Simulation summary

rev-vdW-DF2 predicts that a 2D form of BiBr$_{3}$ (space group C2/m) (2 ML) has an effective mass of electrons of 0.47 m_e.

PW91 gives ordered CsPbCl$_{1.5}$Br$_{1.5}$ (space group Amm2) an effective mass of electrons of 0.25 m_e.